First-principles data

Crystal & System & Theory & Remark & Result \\
\hline
low-cristobalite SiO$_2$ (101) facet terminated by single silanols at 4.9/nm² & Zr atom (in a molecule with no bond to the surface; bonded to 3 N and 5 C) of intact adsorbed ZrCp(NMe2)3, coverage = 0.61/nm2 & r²SCAN on r²SCAN+rVV10 geometries & at best metastable, as a reacted form is lower & Bader charge of Zr (ground state) 2.27 e; Bader charge of Zr (with the core hole, counting its charge) 2.15 e; adsorbate's gain of Bader electrons with the core hole (which overstates the charge transfer) 0.08 \\
bulk GaSb (F-43m) in which C substitutes for 6.25% of the Sb (N_C = 1.1×10²¹ cm⁻³) & ordered doping with neutral centers, lattice parameters constrained to undoped r2SCAN+rVV10 values, excluding spin-orbit coupling & TASK on r²SCAN geometries & not checked against measurements & dopant scattering potential for holes (rms matrix element times cell volume, between states 0.73 Å⁻¹ apart and 0.32 eV from the band edge) 120 eV Å³ \\